Calculated properties

## InGaZnO₄ in the amorphous state, O atom (bonded to 2 In, 1 Ga and 1 Zn at 1.87 to 2.35 Å), defect-free, quenched sample 7
r2SCAN with semicore states results
remark: such values missed their lab check; a learned potential made the glass
nuclear quadrupole coupling constant C_Q of ¹⁷O: -2.37 MHz